crystal; symmetry; theory; remark; result
Mg3P2 (magnesium phosphide); R-3c, rhombohedral; r²SCAN; -; "per-atom electron population of the occupied P(3p) states 5.1; DOS-weighted average of E − E_VBM over occupied P 3p states -2.01 eV"
Ag2 In3 Mg4; P-1, triclinic; r²SCAN; metallic, and in good metals electrons carry most of the heat; "Pugh ratio (K/G) 3.50; longitudinal acoustic velocity 3.62 km/s; transverse elastic wave velocity vt 1.65 km/s; average sound speed v_avg 1.86 km/s; θD 201 K; κL,min 0.51 W/m·K"
Ba1 Ca1 O8 Ru2; R-3, rhombohedral; r2SCAN shifted to the HSE06 gap; -; "n∞ 2.09; high-frequency dielectric constant ε∞ 4.39; 589 nm refractive index 2.21; optical birefringence (λ → ∞) 0.039; birefringence value (Δn) at λ = 589 nm 0.015; photon energy at which the direct absorption coefficient reaches 1 μm⁻¹ 2.64 eV"
Co2 Ga3 Pd1; P4/mmm, tetragonal; r²SCAN; -; "EFG tensor eigenvalue Vzz for Co 0.59 ×10²¹ V/m²; quadrupole asymmetry parameter for cobalt 0.00; magnitude of CQ(Co) 6.02 MHz; Co NQR frequency ν_NQR (highest line) 1.29 MHz; EFG tensor eigenvalue Vzz for Pd 0.66 ×10²¹ V/m²; quadrupole asymmetry parameter for palladium 0.00"
La3Au8Ge3; C2/m; r²SCAN; -; "partial DOS of La 5d states at EF per eV and La atom 0.57; partial DOS of La 4f states at EF per eV and La atom 0.095; partial DOS of Au 5d states at EF per eV and Au atom 0.089; partial DOS of Ge 4s states at EF per eV and Ge atom 0.039; partial DOS of Ge 4p states at EF per eV and Ge atom 0.45"
K1 Na1 Se3; Cmc2_1, orthorhombic; r2SCAN+rVV10; -; energy separation between the two highest valence bands 0.11 eV
Cu2 O5 Y2; Pna2_1, orthorhombic; HSE; -; calculated bandgap 3.61 eV
C22H30MgO10; P-1, triclinic; r2SCAN+rVV10; -; "hole mass mh at 12° off the b-axis 6.7 mₑ; mh* (17° from a*) 30 mₑ; hole effective mass mh* at 15° from the (001) normal 46 mₑ"